Within r2SCAN+rVV10, Na-substituted perovskite KTaO3 (4 Na on K sites per 8 formula units) (one quasi-random cell, stress-free, space group Pmm2) (remark: not checked against measurements; functionals give different space groups) is found to have an effective coordination number of Na of 10.8, a largest displacement of Na from its ideal site of 0.02 Å, a mean bond length of Ta of 1.982 Å, a shortest bond of Ta of 1.971 Å, an effective coordination number of Ta of 6 and a largest displacement of Ta from its ideal site of 0.02 Å.